First-principles data

Compound & Symmetry & System & Method & Remark & Result \\
\hline
Mg5InZn & P4/mmm & - & r²SCAN & doubtful: the k-mesh, or the interpolation on it, may be too coarse & N(E) within ~0.2 eV of E$_F$ 0.377 states/eV per atom \\
MnCoIrSn intermetallic & Pmmm & - & MS-B86bl & doubtful: it relaxed to a cell whose proportions differ from the given one's by over 8% & N(E) within ~0.2 eV of E$_F$ 0.383 states/eV per atom; mean Fermi velocity ⟨v$_F$⟩ 3.595 10⁵ m/s; degree of spin polarisation around E$_F$ 50.03 %; max. atomic spin moment m$_s$ 3.601 Bohr magnetons \\
zirconium tantalum tungsten germanide (ZrTaW$_2$Ge$_2$) & P4mm & - & LAK & - & N(E) within ~0.2 eV of E$_F$ 0.632 states/eV per atom \\
V2CuS4 & Imm2 & at 5 GPa & r²SCAN & - & N(E) within ~0.2 eV of E$_F$ 0.628 states/eV per atom \\
titanium carbide (TiC) & P$\bar{6}$m2 & - & r²SCAN & - & N(E) within ~0.2 eV of E$_F$ 0.172 states/eV per atom \\
ZrNb$_2$Pt intermetallic & P4$_2$/mmc & - & HSE06 & - & N(E) within ~0.2 eV of E$_F$ 0.481 states/eV per atom \\
Pt6CdAg3 & Pm & +1.5% biaxial strain in the (010) plane & mBEEF & - & N(E) within ~0.2 eV of E$_F$ 0.606 states/eV per atom \\
RhSn intermetallic & P6$_3$/mmc & - & LDA+SOC & - & N(E) within ~0.2 eV of E$_F$ 0.378 states/eV per atom; mean Fermi velocity ⟨v$_F$⟩ 7.513 10⁵ m/s \\
TiIr intermetallic & Cmmm & +1.5% (001) biaxial strain & HSE06 & - & N(E) within ~0.2 eV of E$_F$ 0.298 states/eV per atom; mean Fermi velocity ⟨v$_F$⟩ 4.077 10⁵ m/s; elastic strain energy 11.10 meV atom⁻¹; mean in-plane stress (negative in compression) 7.930 GPa \\
lanthanum rhodium gallium germanide (LaRh$_2$GaGe) & I4mm & - & r²SCAN+SOC & - & N(E) within ~0.2 eV of E$_F$ 0.471 states/eV per atom \\
TaNb2N3 & P4/mmm & - & LDA+SOC & - & N(E) within ~0.2 eV of E$_F$ 0.775 states/eV per atom \\
tin telluride (SnTe) & Pnma & at p = 4 GPa & rVV10 & - & N(E) within ~0.2 eV of E$_F$ 0.053 states/eV per atom \\